First-principles data

- Sn3Ge2Si3 (P3m1): SCAN electronic density of states near the Fermi level (within about 0.2 eV) 0.156 states/eV per atom
- HfW4Si3C8 (P3m1), under biaxial strain of +3% in the (0001) plane: HSE06 hybrid DFT theoretical VBM–CBM gap 0.00 eV
- strontium calcium cadmium oxide (SrCaCd2O4) (I4/mmm): r2SCAN meta-GGA ΔHf -1.93 eV per atom
- Ti2Ir2Co2CdGa (P-4m2): PET-OMat-S (machine-learned potential) compression modulus 188 GPa
- manganese rhodium gold antimonide (Mn2RhAuSb2) (P-4m2): MACE-MPA-0 (machine-learned potential) arithmetic mean of the Voigt and Reuss shear moduli 24.61 GPa, Young's modulus (Voigt–Reuss–Hill average) 67.93 GPa, elastic stiffness coefficient c11 130.2 GPa, elastic stiffness coefficient c12 72.19 GPa, elastic stiffness coefficient c13 81.92 GPa, elastic stiffness coefficient c33 119.7 GPa
- strontium yttrium oxide (Sr2YO3) (P-3m1), P-3m1 site ordering, fraction of unlike pairs = 17%: SCAN+rVV10 electronic density of states near the Fermi level (within about 0.4 eV) 0.188 states/eV per atom
- strontium thallium arsenide (SrTl2As2) (R-3m): vdW-DF3-opt2 mean atomic volume 30.4 Å³/atom
- Hf3Co6B3Si2Ge (Fmm2), under biaxial strain of -2.25% in the (001) plane: DFT (PBEsol) mean atomic volume 11.2 Å³/atom
- magnesium yttrium rhodium germanide (MgYRh2Ge2) (P-3m1): MACE-MPA-0 (machine-learned potential) lowest ω_opt(Γ) (< 0 if imaginary) 106.8 cm⁻¹
- molybdenum zinc oxide (MoZnO2) (R-3m): PBEsol+DMFT theoretical VBM–CBM gap 0.00 eV
- Mg8SeTe7 (Fmm2), under biaxial strain of +1.5% in the (100) plane: DD-RSH-CAM theoretical minimum direct band gap 3.342 eV
- cobalt iridium hafnium silicide (CoIrHf3Si4) (Cm): r2SCAN meta-GGA average distance from the Ir site to its 3 nearest neighbors 2.341 angstrom
- Ti3VTe6 (R-3): PET-OMat-S (machine-learned potential) elastic stiffness coefficient c44 47.10 GPa, Poisson's ratio (Voigt–Reuss–Hill average) 0.176, speed of sound (longitudinal, polycrystalline) 3.594 km/s, aggregate shear-wave velocity VS 2.253 km/s, Debye temperature (elastic) 252.6 K
- post-perovskite MgGeO3 (Cmcm), +0.5% biaxial strain in the (001) plane: DFT-LDA (remark: doubtful) mh* (harmonic average over directions) 1.666 m₀
- PdHF6 (C2/m): r²SCAN+D3(BJ) unit cell dimension c 5.129 angstrom, ρ 3.992 g/cm^3, mean nearest-neighbour distance 1.596 angstrom, cell angle beta (conventional cell) 117.6 deg, d_min(Pd–first shell) 1.866 angstrom, first-shell Pd bond distance (max.) 1.938 angstrom
- AsS2 (C2/m): rev-vdW-DF2 me* 0.44 m₀
- YGaO3 (Pm-3m): MACE-MPA-0 (machine-learned potential) arithmetic mean of the Voigt and Reuss shear moduli 93.24 GPa, Young's modulus (Voigt–Reuss–Hill average) 240.2 GPa, elastic stiffness coefficient c11 318.2 GPa, elastic stiffness coefficient c12 124.1 GPa, elastic stiffness coefficient c44 90.79 GPa, Poisson's ratio (Voigt–Reuss–Hill average) 0.288
- Nb-Co-Ga compound NbCo4Ga3 (I4/mmm): DFT (PBEsol) electronic density of states near the Fermi level (within about 0.2 eV) 0.416 states/eV per atom, spin polarisation in the vicinity of the Fermi level 40.00 %, largest single-site spin moment (m_max) 0.601 μB, magnetocrystalline anisotropy energy (positive for an easy axis) 0.020 meV atom⁻¹, K_MCA (> 0 for an easy axis) 0.269 MJ/m³, M_orb for the most magnetic atomic species 0.017 μB
- BaCaAsH (P6_3mc): HSE06 hybrid DFT theoretical VBM–CBM gap 2.41 eV
- molybdenum copper sulfide (MoCu3S4) (P-43m): PET-OMat-S (machine-learned potential) speed of sound (longitudinal, polycrystalline) 4.292 km/s, aggregate shear-wave velocity VS 2.457 km/s, Debye temperature (elastic) 300.3 K
- sodium lutetium telluride (NaLuTe2) (P6_3/mmc): CAM-B3LYP+SOC mean atomic volume 31.8 Å³/atom
- Cs3Ag3P2 (R-3m): r2SCAN meta-GGA theoretical minimum direct band gap 1.766 eV
- Co9B2Ge4 (I-42m), uniaxially strained by +4.5% along [001]: r2SCAN meta-GGA lattice parameter a 8.570 angstrom, unit cell dimension c 4.458 angstrom, ρ 8.545 g/cm^3, mean nearest-neighbour distance 2.173 angstrom, d_min(B–first shell) 2.114 angstrom, first-shell B bond distance (max.) 2.229 angstrom
- C20H12N4S4 (C2/c): r²SCAN+D3(BJ) (remark: without LO-TO splitting) highest Γ-point phonon frequency 3246 cm⁻¹